{"formula": "ZrSSe", "sg": "C2/m, monoclinic", "case": "neutral Zr_i, cell size N_atoms = 36", "xc": "r2SCAN+D3(BJ)", "largest displacement magnitude among host-lattice atoms [angstrom]": 0.128}
{"formula": "ordered GaTe0.5Se0.5", "sg": "P-6m2, hexagonal", "xc": "PBE+D3(BJ)", "elastic stiffness constant C44 [GPa]": 11.83, "polycrystalline Poisson's ratio ν (Hill average)": 0.232}